LiNbO3-type zinc metastannate [No. 161] | HSE06 hybrid DFT | computed least direct gap 3.21 eV [experimental value: band gap = 3.4 eV]
Tm2Co3Os [P63/mmc] | revTPSS (remark: 4f moments left out; the magnetic order is undecided) | largest atomic moment 0.78 μB | magnetisation 0.00 T | size of the spin polarisation at Fermi level 0.00 % | lead of parallel spins over the best other order -4 meV per magnetic atom
Hf2Rh3In2 [No. 224] | r2SCAN meta-GGA | volume 18.6 Å³ per atom
Fe6CoGe [No. 166] | r2SCAN meta-GGA | volume 11.8 Å³ per atom
SnTe3 [No. 123], (201) face | r2SCAN+rVV10 (remark: perhaps lowered by a distortion) | surface energy 0.34 J/m²
InSn4Bi [No. 12], (111) face | RPBE | adsorption energy of O by RPBE 0.67 eV | adsorption energy of CO by RPBE 0.02 eV | adsorption energy of O less that of CO by RPBE 0.66 eV
Ga2GeS [Pna21] | the study of doping limits (r2SCAN, against HSE06's band edges) | p-type doping limit above the valence-band top 0.17 eV | n-type doping limit below the conduction-band bottom 0.43 eV | higher doping limit 0.43 eV
Y2ThIr [No. 62] | r2SCAN meta-GGA | shear modulus 27 GPa | Young's modulus 70 GPa
luzonite Ga3AlAs4 [P-43m] | r2SCAN+rVV10, without spin-orbit coupling, averaged at 300 K, over all directions | mean hole mass 0.40 mₑ
Fe5Sn [No. 12], (11-1) face | r2SCAN meta-GGA | surface energy 1.96 J/m²
LaNb8O14 [No. 55] | r2SCAN meta-GGA | net magnetic moment 0.00 μB per atom
YPd5P [P4/mmm], (112) surface | r2SCAN meta-GGA | work function 4.39 eV